SbAlCl6 (space group C2/m), under biaxial strain of +1% in the (010) plane, other dimensions fixed by HSE06+D3 -> calculated band gap 4.58 eV